Crystal & Symmetry & Case & Functional & Remark & Result \\
\hline
ZnSnF$_6$(01$\bar{1}$2)/hexagonal CuAlO$_2$(11$\bar{2}$0) interface & - & - & r2SCAN+rVV10 with HSE06 band edges & - & ΔE$_v$ (film relative to the substrate) -5.27 eV; ΔE$_c$ (film relative to the substrate) -2.45 eV \\
TiGe$_2$(111)/AlN(10$\bar{1}$0) interface & - & - & r2SCAN+rVV10 with HSE06 band edges & this method failed a lab check: a barrier's change between two metals on one substrate & Schottky barrier Φ$_n$ 2.33 eV; Schottky barrier Φ$_p$ 3.32 eV \\
NaF(100)/LiZnN(100) & - & - & r2SCAN+rVV10 & - & work per unit area to separate the interface into two free surfaces 0.592 J/m^2; shortest nearest-neighbour distance across the interface 1.91 Å; interfacial dipole energy -1.66 eV \\
LaErIr2 & P4/mmm & (001) surface & PBEsol & - & electron work function 1.96 eV \\
ZrB$_2$(11$\bar{2}$0)/hexagonal GaN(11$\bar{2}$0), lattice match 3 & - & - & r2SCAN+rVV10 & this method failed a lab check: work of separation & work per unit area to separate the interface into two free surfaces 2.85 J/m^2 \\
NaCl(100)/YN(100) interface & - & - & r2SCAN+rVV10 with HSE06 band edges & - & ΔE$_v$ (film relative to the substrate) -3.56 eV; ΔE$_c$ (film relative to the substrate) 2.06 eV \\
Ni(111)/trigonal La$_2$O$_3$(0001) & - & - & r2SCAN+rVV10 & - & shortest nearest-neighbour distance across the interface 2.12 Å; interfacial dipole energy 2.13 eV \\
Ca-Pd-Pt compound Ca$_4$Pd$_3$Pt & P4/mmm, no. 123 & - & r2SCAN & - & bulk modulus K 65 GPa \\
Al2WO6 & P42/mnm & partner: Ag(001), face: (1 0 0) & r2SCAN & - & work of adhesion at the interface with Ag(001) calculated with the r2SCAN functional 0.59 J/m^2; adhesion-to-cohesion ratio for contact with silver (001) at the r²SCAN level 0.29; r2SCAN interface energy with Ag(001) 1.90 J/m^2 \\
SrF$_2$(111)/Sb$_2$Te$_2$Se(0001) & - & - & r2SCAN+rVV10 & - & work per unit area to separate the interface into two free surfaces 0.251 J/m^2; shortest nearest-neighbour distance across the interface 3.65 Å; interfacial dipole energy 0.128 eV \\
KErS$_2$(10$\bar{1}$4)/BaMgF$_4$(010) interface & - & - & r2SCAN+rVV10 with HSE06 band edges & 4f levels left out & ΔE$_v$ (film relative to the substrate) 5.17 eV; ΔE$_c$ (film relative to the substrate) -1.09 eV \\
SrF$_2$(111)/Ge$_2$Sb$_2$Te$_5$(0001) interface & - & - & r2SCAN+rVV10 with HSE06 band edges & - & ΔE$_v$ (film relative to the substrate) -4.42 eV; ΔE$_c$ (film relative to the substrate) 4.32 eV \\
Mg$_4$Zn$_4$TeS$_7$ & F$\bar{4}$3m, no. 216 & - & r2SCAN & - & theoretical minimum direct energy gap 2.52 eV \\
CaS(100)/KErS$_2$(0001) & - & - & r2SCAN+rVV10 & - & work per unit area to separate the interface into two free surfaces 0.200 J/m^2; shortest nearest-neighbour distance across the interface 3.16 Å; interfacial dipole energy 0.353 eV \\
CdBr$_2$(0001) [4H polytype]/BeTe(110), lattice match 3 & - & - & r2SCAN+rVV10 & - & work per unit area to separate the interface into two free surfaces 0.158 J/m^2; shortest nearest-neighbour distance across the interface 3.71 Å; interfacial dipole energy 0.00445 eV \\
R-3m NaN3(11-20) on P63/mmc WS2(0001) & - & - & r2SCAN+rVV10 & - & work per unit area to separate the interface into two free surfaces 0.234 J/m^2; shortest nearest-neighbour distance across the interface 3.09 Å; interfacial dipole energy 0.0910 eV \\
Fm-3m NaI(100) on R-3 Y6WO12(11-20) & - & - & r2SCAN+rVV10 with HSE06 band edges & - & ΔE$_v$ (film relative to the substrate) 0.509 eV; ΔE$_c$ (film relative to the substrate) 0.560 eV \\
Ir3Hf on amorphous ZrO2 & - & - & r2SCAN & a learned potential made the glass & metal work function after separation from the dielectric 4.09 eV; unrelaxed W$_{ad}$ 3.14 J/m^2 \\
CaMg$_2$N$_2$(0001)/SrMg$_2$N$_2$(0001) interface & - & - & r2SCAN+rVV10 with HSE06 band edges & - & ΔE$_v$ (film relative to the substrate) 0.0727 eV; ΔE$_c$ (film relative to the substrate) 0.434 eV \\
SrO(100)/La$_2$Hf$_2$O$_7$(110) & - & - & r2SCAN+rVV10 & - & work per unit area to separate the interface into two free surfaces 1.17 J/m^2; shortest nearest-neighbour distance across the interface 2.09 Å; interfacial dipole energy -1.15 eV \\
Bi(0001)/LuTaO$_4$(010) interface & - & - & r2SCAN+rVV10 with HSE06 band edges & this method failed a lab check: a barrier's change between two metals on one substrate & Schottky barrier Φ$_n$ 1.03 eV; Schottky barrier Φ$_p$ 4.67 eV \\
I4/mmm CaO2(001) on P42/mnm SnO2(110) & - & - & r2SCAN+rVV10 & - & work per unit area to separate the interface into two free surfaces 0.719 J/m^2; shortest nearest-neighbour distance across the interface 2.34 Å; interfacial dipole energy -0.654 eV \\
VC(001) (rock salt structure) with a Ni(111) overlayer & - & - & r2SCAN+rVV10 & - & reversible work per unit area to separate the interface into two free surfaces 3.40 J/m^2; W$_{adh}$ (upper limit 2 × metal surface energy) 3.40 J/m^2; angle of contact 67.9 deg; equilibrium interfacial distance d$_0$ 1.72 Å \\
Sr-terminated SrHfO$_3$(101) (orthorhombic perovskite structure) with a Fe(110) overlayer & - & - & r2SCAN+rVV10 & - & equilibrium interfacial distance d$_0$ 2.48 Å \\
BeO(10$\bar{1}$0)/Ba$_2$ZrO$_4$(001) interface & - & - & r2SCAN+rVV10 with HSE06 band edges & - & ΔE$_v$ (film relative to the substrate) -0.545 eV; ΔE$_c$ (film relative to the substrate) 4.44 eV \\
single-layer PbI$_2$ in contact with ZrN(100) & - & - & r2SCAN+rVV10 & the sheet didn't stay whole & work per unit area to rigidly separate the interface 1.79 J/m^2; monolayer–substrate separation 2.98 Å; WF of the contact 2.23 eV; E$_{vac}$(with sheet) − E$_{vac}$(without sheet) 2.87 eV \\
In$_3$SnO$_6$ (indium tin oxide) & R$\bar{3}$, no. 148 & - & r2SCAN & - & net spin moment 0.00 μB/atom \\
Pt(111)/PbBr$_2$(001) & - & - & r2SCAN+rVV10 & - & shortest nearest-neighbour distance across the interface 2.57 Å; interfacial dipole energy 0.983 eV \\
Pt(100)/CaZrO$_3$(010) interface & - & - & r2SCAN+rVV10 with HSE06 band edges & this method failed a lab check: a barrier's change between two metals on one substrate & Schottky barrier Φ$_n$ 3.10 eV; Schottky barrier Φ$_p$ 2.53 eV \\
Cu(111)/Cr(100), lattice match 2 & - & - & r2SCAN+rVV10 & - & work per unit area to separate the interface into two free surfaces 2.94 J/m^2; shortest nearest-neighbour distance across the interface 2.41 Å; ΔΦ (film relative to the substrate) 1.20 eV \\
NaSbO$_3$/PbTi$_x$Ge$_{1-x}$O$_3$ (x = 0.75) grown on NdGaO$_3$(001) & - & - & a dielectric-dependent hybrid with spin–orbit coupling & this method failed a lab check: barrier for electrons & ΔE$_c$ (second layer relative to the first layer) 0.932 eV \\
In$_{0.4375}$Ga$_{0.5625}$As$_{0.9375}$Sb$_{0.0625}$/In$_{0.25}$Al$_{0.75}$As$_{0.375}$Sb$_{0.625}$ grown on InP(001) & - & - & HSE06 with spin–orbit coupling & - & ΔE$_c$ (second layer relative to the first layer) 0.977 eV; ΔE$_v$ (first layer relative to the second layer) -0.246 eV; theoretical energy gap of the first layer 0.539 eV; theoretical energy gap of the second layer 1.27 eV \\